Computed values

Q: What does r²SCAN give for Au3 Lu3 Sb4 in I4̄3d?
A: The density is 11.31 g/cm³, the energy above competing phases is -13 meV/atom and the cohesive energy is 4.11 eV/atom.

Task: estimate the r²SCAN result for Ba2 Cs1 Pd2 Si15 in I4̄.
Answer: density 4.06 g/cm³, energy above competing phases 54 meV/atom, cohesive energy 4.38 eV/atom and states at Fermi level 0.25 per eV per atom

Task: estimate the r²SCAN result for Pb2 S4 Th1 in I4̄2d.
Answer: density 7.61 g/cm³, energy above competing phases 77 meV/atom and cohesive energy 4.64 eV/atom

Q: What does r²SCAN give for Al2 Ca1 O4 in P2₁/m?
A: The density is 3.64 g/cm³, the energy above competing phases is -13 meV/atom and the cohesive energy is 6.27 eV/atom.
In experiments on Al2 Ca1 O4 (orthorhombic), the density is 2.98 g/cm³ (single crystal).

Task: estimate the r²SCAN result for Ni1 O21 Pb8 Si6 in R3̄c.
Answer: density 7.01 g/cm³, energy above competing phases -5 meV/atom and cohesive energy 5.38 eV/atom

Q: What does r²SCAN give for As1 Ge1 Mo2 in P6̄m2?
A: The density is 8.81 g/cm³, the energy above competing phases is 71 meV/atom, the cohesive energy is 4.66 eV/atom and the states at Fermi level is 0.57 per eV per atom.

Q: What does r²SCAN+U give for Mn1 O4 Tl3 in P6₃?
A: The density is 7.25 g/cm³ and the energy above competing phases is 54 meV/atom.

Q: What does r²SCAN+U give for Al1 Fe1 O8 V2 in P1̄?
A: The density is 3.88 g/cm³ and the energy above competing phases is 33 meV/atom.